| Crystal | Space group | Case | Functional | Remark | Result |
|---|---|---|---|---|---|
| OsO2F4 | P61 | - | LDA | - | average electron effective mass 3.47 mₑ |
| MnAl2HfO6 | R3 | - | r²SCAN | not the ground state | enthalpy of formation -3.10 eV per atom |
| ordered Mg0.5Zn0.5SnO3 | R3, no. 146 | - | r²SCAN | - | density ρ 6.264 g cm⁻³; mean NN distance 2.022 Å; length of lattice vector a 5.259 Å; unit-cell edge length c 14.05 Å; avg. NN distance at the Mg site (3 neighbors) 2.022 Å |
| ordered Ba0.5Sr0.5PbTe2 | P2/m, no. 10 | - | GGA-PBEsol | - | lowest optical phonon frequency at Γ (imaginary shown as negative) 31.71 cm-1 |
| Cr2CN | P-6m2 | - | GGA-PBEsol | - | cell volume per atom 8.0 A^3/atom |
| BaSrZn2Sn2 | P-3m1 | -2.4% biaxial strain in the (0001) plane | MACE-MPA-0 (machine-learned potential) | - | cell volume per atom 29.6 A^3/atom |
| C6BrCl2N3O6 | C2, no. 5 | under 1.5 GPa | r2SCAN+D3(BJ)-ATM | - | cell volume per atom 15.1 A^3/atom |
| ZnCuPt2 | Cmmm, no. 65 | - | TM | - | cell volume per atom 13.6 A^3/atom |
| C2H4N4 | P21/c, no. 14 | - | HSEsol | - | computed bandgap energy 6.10 eV |
| AgTiSnS4 | Imma | +1% uniaxial strain along [001] | GGA-PBEsol | - | density of electronic states g(E) within roughly 0.4 eV on either side of the Fermi level 0.323 states/eV per atom; E_strained − E_unstrained 0.346 meV atom⁻¹; tension-positive uniaxial stress 0.560 GPa |
| LiYbAg2Sb2 | P-3m1 | - | GGA-PBEsol | doubtful: the average over energy may be far from the value at the Fermi level itself, and can even change the other way | density of electronic states g(E) within roughly 0.2 eV on either side of the Fermi level 1.070 states/eV per atom |
| CrLiCs2H6 | P-3m1, no. 164 | AFM, alternating (0001) planes | LDA+SOC | - | maximum atom-resolved spin moment 2.895 μ_B; largest single-atom μ_orb (magnitude) 0.023 μ_B |
| TaAs2PO10 | Fmmm | at 8 GPa | r²SCAN | - | cell volume per atom 9.4 A^3/atom |
| AlY3La4O12 | P-1, no. 2 | +2.4% (100) biaxial strain, out-of-plane dimension fixed | PET-OMAD-S (machine-learned potential) | - | E_strained − E_unstrained 14.04 meV atom⁻¹; mean in-plane stress σ_∥ (positive = tensile) 6.227 GPa |
| ordered Rb0.5Na0.5CuH2 | F-43m, no. 216 | - | r²SCAN | - | enthalpy of formation -0.08 eV per atom |
| ZrGe | P63/mmc, no. 194 | - | TPSS | - | density of electronic states g(E) within roughly 0.2 eV on either side of the Fermi level 0.404 states/eV per atom; average Fermi velocity 4.354 10⁵ m/s |